| formula | symmetry | case | functional | remark | defect formation energy [eV] |
|---|---|---|---|---|---|
| GaAlO3 | R3c | neutral Al-on-Ga antisite, 40-atom cell, from the pure elements | vdW-DF-C09 | doubtful: it includes the strain energy of another functional's geometry | -3.0 |
| ferroelectric orthorhombic hafnium oxide | - | neutral V_O (4-fold site), 24-atom cell, Hf-rich growth conditions | SevenNet-l3i5+D3(BJ) (machine-learned potential) | - | 1.6 |
| MgY2Te4 | P-6m2 | neutral V_Te (4-fold site), 28-atom supercell, referenced to the pure elements | DFT (PBE) | - | 3.5 |
| epsilon-indium monoselenide | P-6m2 | neutral V_In (site 1 of 2), 32-atom cell, Se-rich growth conditions | vdW-DF-C09 | doubtful: it includes the strain energy of another functional's geometry | 1.4 |
| boron nitride | Fmm2 | neutral V_N, 24-atom cell, B-rich growth conditions | DFT (LDA) | doubtful: it includes the strain energy of another functional's geometry | 5.4 |
| Zr3W2Si3 | P6_3/mcm | neutral V_Si, 32-atom supercell, referenced to the pure elements | revPBE | doubtful: it includes the strain energy of another functional's geometry | 2.8 |
| tin carbide | P6_3mc | neutral V_Sn (site 2 of 2), 32-atom cell, C-rich growth conditions | LAK | doubtful: it includes the strain energy of another functional's geometry | 7.3 |
| HfZrCN | R3m | neutral H interstitial, 28-atom cell, from the pure elements | DFT (PBEsol) | doubtful: it includes the strain energy of another functional's geometry | 1.2 |
| pyrite copper disulfide | - | neutral V_Cu, 24-atom cell, S-rich growth conditions | DFT (PBE) | - | 0.6 |
| Fe | Fm-3m | neutral Fe interstitial, 27-atom cell, from the pure elements | DFT (PBEsol) | doubtful: the cells may be in different spin or electronic states, so their differences needn't come from the stated change | 4.9 |
| InGa3Te2S2 | P3m1 | neutral H_i, 32-atom supercell, referenced to the pure elements | r2SCAN+D3(BJ) | - | 1.2 |
| MnZnO2 | P1 | neutral V_O (site 3 of 4), 32-atom supercell, referenced to the pure elements | DFT (r2SCAN) | doubtful: it includes the strain energy of another functional's geometry | 4.3 |